With r2SCAN on r2SCAN+rVV10 geometries, we obtain for a C atom (in C9H23Al2O2; bonded to 3 H and Al; one of 3 alike) of the adsorbed product of the step O-SiMe3* + [AlMe2(OiPr)]2 → O-Al2Me3(OiPr)2* + SiMe4 (earlier: SiMe3(NMe2) binds at O-H and loses NMe2 as HNMe2) on α-cristobalite SiO2 (101) with silanol number α_OH = 4.9 nm⁻² (single silanols) (surface coverage 0.61 nm⁻²) (remark: the product may have lower forms) a ground-state QTAIM charge of C of -0.72 e, a final-state Bader charge of C, including the core-hole charge of -1.38 e, a core-hole-induced increase in the adsorbate's Bader electron count (overestimates CT) of 0.06 and an initial-state ΔBE(C 1s) range across like atoms (max − min) of 0.35 eV.

With r2SCAN on r2SCAN+rVV10 geometries, we obtain for a C atom (bonded to H, C and N; one of 2 alike) of intact adsorbed imidazole on p(2×1)-O/Mo(110) (0.5 ML, threefold hollow) (surface coverage 0.89 nm⁻²) (remark: at best metastable, as a reacted form is lower) a ground-state QTAIM charge of C of 0.43 e, a final-state Bader charge of C, including the core-hole charge of -0.82 e, a core-hole-induced increase in the adsorbate's Bader electron count (overestimates CT) of 0.63 and an initial-state ΔBE(C 1s) range across like atoms (max − min) of 0.32 eV.

Calculations on a C atom (in C5H4; bonded to H and 2 C, and to Ru of the surface; C-C 1.47 to 1.48 Å, C-surface Ru 2.10 Å; one of 2 alike) of the adsorbed product of the step C5H5* → C5H4* + H* (earlier: Cp is adsorbed alone) on Ru(0001) (clean surface) (surface coverage 0.99 nm⁻²) with r2SCAN on r2SCAN+rVV10 geometries (remark: the product may have lower forms) yield a ground-state QTAIM charge of C of -0.16 e, a final-state Bader charge of C, including the core-hole charge of -1.16 e and a core-hole-induced increase in the adsorbate's Bader electron count (overestimates CT) of 0.85.

Calculations on a C atom (in C2H6, which has no bond to the surface; bonded to 3 H and C; one of 2 alike) of reacted AlMe3 (split into CH3Al (on F) and C2H6 (with no bond to the surface)) on fluorinated m-HfO2(-111) at a coverage of 18.3 F atoms nm⁻² (surface coverage 0.76 nm⁻²) with r2SCAN on r2SCAN+rVV10 geometries (remark: the surface is metastable, as it has a lower form; other products may be lower) yield a ground-state QTAIM charge of C of 0.03 e, a final-state Bader charge of C, including the core-hole charge of -1.09 e, a core-hole-induced increase in the adsorbate's Bader electron count (overestimates CT) of 0.05 and an initial-state ΔBE(C 1s) range across like atoms (max − min) of 0.24 eV.